Computed values

Q: What does r²SCAN+U disordered spins give for Fe2O5V (C2/c) (transition: Néel)?
A: The mean-field Néel temperature from disordered spins is 398 K.